{"compound": "zinc-blende GaAs", "space_group": "F-43m", "system": "interstitial As, in its lowest form at each charge", "method": "DD-r2SCAN", "relaxation volume (charge 0) [Å³]": 27.0, "slope of the formation energy with tensile biaxial strain in the (001) plane (charge 0, minimum over orientations) [meV/%]": -155, "slope of the formation energy with tensile biaxial strain in the (001) plane (charge 0, maximum over orientations) [meV/%]": -123, "slope of the formation energy with tensile strain under uniaxial stress along [110] (charge 0, minimum over orientations) [meV/%]": -117, "slope of the formation energy with tensile strain under uniaxial stress along [110] (charge 0, maximum over orientations) [meV/%]": -4}